Calculated properties

| formula | system | functional | remark | result |
|---|---|---|---|---|
| chlorine substituting for silicon at the Σ3 (112)[1$\bar{1}$0] symmetric tilt grain boundary in fluorite CoSi$_2$ | Γ = 1/1.04 atoms/nm² | GGA-PBEsol | not checked against measurements | segregation energy from a substitutional site in bulk CoSi2 (negative if bound) (most stable site) -1.05 eV |
| S substituting for Si at the coincidence interface of Si-terminated CoSi2(111) with Ti(0001) | one solute atom per 0.86 nm², matched at 7:12 surface cells, rotated by 10.9°, Ti strained by -2.2% and -2.2% | r²SCAN | not checked against measurements; an idealized interface, with no sites tried inside the Ti; the partner has distorted; the host has moments that may be an artifact; the interface was relaxed in a higher electronic state | segregation energy from a substitutional site in bulk CoSi2 (negative if bound) (most stable site) -1.77 eV |
| C substituting for Si at the coincidence interface of Si-terminated CoSi2(111) with Ta-terminated WC-type TaN(0001) | substituting on the most compressed Si site, one solute atom per 0.86 nm², matched at 7:12 surface cells, rotated by 10.9°, TaN strained by -2.2% and -2.2% | r²SCAN | not checked against measurements; an idealized interface, with no sites tried inside the TaN | segregation energy from a substitutional site in bulk CoSi2 (negative if bound) -1.67 eV |